{"compound": "GaPSe2S2", "space_group": "P222", "method": "optB86b-vdW", "magnetic moment [Bohr magnetons per atom]": 0.00}
{"compound": "Na2BeF4", "space_group": "P2_1/c", "method": "r²SCAN", "magnetic moment [Bohr magnetons per atom]": 0.00}
{"compound": "Li2Sr3Sc2O5S2", "space_group": "I4/mmm", "method": "r²SCAN", "magnetic moment [Bohr magnetons per atom]": 0.00}
{"compound": "Cu2GaS3", "space_group": "Cc", "method": "r²SCAN+rVV10", "magnetic moment [Bohr magnetons per atom]": 0.00}
{"compound": "skutterudite NiSb3", "method": "r²SCAN", "magnetic moment [Bohr magnetons per atom]": 0.00}
{"compound": "LaNiCd", "space_group": "P-62m", "method": "GGA-PBEsol", "magnetic moment [Bohr magnetons per atom]": 0.00}
{"compound": "La11V12O36", "space_group": "P1", "method": "r²SCAN", "magnetic moment [Bohr magnetons per atom]": 0.00}
{"compound": "B3 AlP", "method": "r²SCAN+rVV10", "magnetic moment [Bohr magnetons per atom]": 0.00}
{"compound": "α-ZrNI", "method": "r²SCAN+rVV10", "magnetic moment [Bohr magnetons per atom]": 0.00}
{"compound": "EuHfF7", "space_group": "P2_1", "method": "r²SCAN+rVV10", "remark": "the magnetic order is undecided", "magnetic moment [Bohr magnetons per atom]": 0.67}
{"compound": "Ti2MoAu", "space_group": "Fm-3m", "method": "r²SCAN", "magnetic moment [Bohr magnetons per atom]": 0.00}
{"compound": "ScCoSi", "space_group": "Pnma", "method": "r²SCAN", "magnetic moment [Bohr magnetons per atom]": 0.00}
{"compound": "Gd3As2Te", "space_group": "P-3m1", "method": "r²SCAN", "remark": "the magnetic order is undecided", "magnetic moment [Bohr magnetons per atom]": 0.00}
{"compound": "Ruddlesden-Popper Ba2RuO4", "method": "r²SCAN", "remark": "the magnetic order is undecided", "magnetic moment [Bohr magnetons per atom]": 0.29}
{"compound": "Y3O", "space_group": "R-3c", "method": "r²SCAN", "magnetic moment [Bohr magnetons per atom]": 0.00}
{"compound": "Rb3ErF6", "space_group": "Fm-3m", "method": "r²SCAN+rVV10", "remark": "4f moments left out", "magnetic moment [Bohr magnetons per atom]": 0.00}
{"compound": "LaGaO3", "space_group": "Pm-3m", "method": "HSE", "magnetic moment [Bohr magnetons per atom]": 0.00}
{"compound": "orthorhombic MnNiGe", "space_group": "Pnma", "method": "r²SCAN", "remark": "the magnetic order is undecided", "magnetic moment [Bohr magnetons per atom]": 1.11}
{"compound": "fergusonite YNbO4", "space_group": "C2/c", "method": "r²SCAN", "magnetic moment [Bohr magnetons per atom]": 0.00}
{"compound": "ZnBeGe2N4", "space_group": "Pmn2_1", "method": "r²SCAN", "magnetic moment [Bohr magnetons per atom]": 0.00}
{"compound": "MnCo5Ga2", "space_group": "P4/mmm", "method": "r²SCAN", "magnetic moment [Bohr magnetons per atom]": 1.28}
{"compound": "InAl2P3", "space_group": "Cc", "method": "r²SCAN", "magnetic moment [Bohr magnetons per atom]": 0.00}
{"compound": "Ni2GaGe", "space_group": "P2_1", "method": "r²SCAN+rVV10", "magnetic moment [Bohr magnetons per atom]": 0.00}
{"compound": "Sr2V3O9", "space_group": "Cc", "method": "r²SCAN+U", "magnetic moment [Bohr magnetons per atom]": 0.00}
{"compound": "Hf2NbIn", "space_group": "P4/mmm", "method": "r²SCAN", "magnetic moment [Bohr magnetons per atom]": 0.00}
{"compound": "TaRu3", "space_group": "P-6m2", "method": "r²SCAN", "magnetic moment [Bohr magnetons per atom]": 0.00}
{"compound": "β-GaO(OH)", "method": "r²SCAN+rVV10", "magnetic moment [Bohr magnetons per atom]": 0.00}
{"compound": "rhombohedral BiFeO3", "space_group": "R3c", "observed": "BiFeO3 (perovskite): saturation moment per atom = 0.01 μB (in a saturating field, 5 K, weak ferromagnetism of canted antiferromagnet, epitaxial film, SQUID magnetometry)", "method": "HSE", "magnetic moment [Bohr magnetons per atom]": 0.00}
{"compound": "CaH4P2O8", "space_group": "P-1", "method": "r²SCAN", "magnetic moment [Bohr magnetons per atom]": 0.00}
{"compound": "Na2PdSe2", "space_group": "Cmc2_1", "method": "HSE06+D3", "magnetic moment [Bohr magnetons per atom]": 0.00}
{"compound": "HfV3O9", "space_group": "Ama2", "method": "HSE", "remark": "the magnetic order is undecided", "magnetic moment [Bohr magnetons per atom]": 0.08}
{"compound": "Ti6Rh7Al16", "space_group": "Fm-3m", "method": "GGA-PBEsol", "magnetic moment [Bohr magnetons per atom]": 0.00}